- Co4Ge (C2/c), ferromagnetic configuration: r2SCAN meta-GGA volume 11.3 Å^3/atom
- AgInTeS (I212121), -1% uniaxial strain parallel to [100]: DFT (PBEsol) volume 28.0 Å^3/atom